Within PBE+SOC, rock-salt ScSb (space group Fm-3m) is found to have a calculated band gap of 0.0 eV.

Within HSE06@PBE, B1 barium oxide (under 3 GPa pressure) is found to have a calculated band gap of 3.2 eV. Experiment gives BaO (cubic, Fm-3m) at ambient pressure a band gap of 3.8 eV (300 K).

Within GW (G0W0@PBE), tetragonal Al2SbAs (space group P-4m2) is found to have a calculated band gap of 1.3 eV.

Within r²SCAN+rVV10, full-Heusler HfNi2Sn (space group Fm-3m) is found to have a calculated band gap of 0.0 eV. In experiments on HfNi2Sn (Fm-3m), the band gap is 0 eV (Heusler, a metal, no gap).

Within GW (G0W0@PBE), B1 strontium oxide (+2.25% (001) biaxial strain) is found to have a calculated band gap of 4.8 eV. When unstrained SrO (Fm-3m) is measured, the band gap is 6.0 eV.

tetragonal Al2BP3 (space group I-4m2) (ε_[100] = -0.5%, uniaxial) was studied in LDA, where its calculated band gap equals 0.7 eV.

trigonal Ru2CuNi (space group P3m1) (in the Ru2IrNi lattice) was studied in PBE, where its calculated band gap equals 0.0 eV.

Within HSE06@PBE, trigonal InB2N3 (space group P3m1) is found to have a calculated band gap of 1.6 eV.

Within RPBE, tetragonal VNb2CN2 (space group I4/mmm) is found to have a calculated band gap of 0.0 eV.

wurtzite cadmium selenide was studied in revPBE, where its calculated band gap equals 0.6 eV. In the lab, CdSe (P63mc) shows a band gap of 1.74 eV (hexagonal).

Within WC, Mo3Ag (space group Pm-3m) is found to have a calculated band gap of 0.0 eV.

Within HSEsol, wurtzite silicon carbide (initially wurtzite) is found to have a calculated band gap of 3.1 eV. Experiment gives it a band gap of 3.3 eV (2H).